DFT results

When a neutral zirconium-on-selenium antisite defect (next to 3 Li and 3 Mn) in Mn2ZrLiSe6 in P-3m1 (30-atom cell, from the pure elements) is calculated with SevenNet-l3i5 (machine-learned potential) (remark: doubtful: it includes the strain energy of another functional's geometry), the formation energy is 2.27 eV.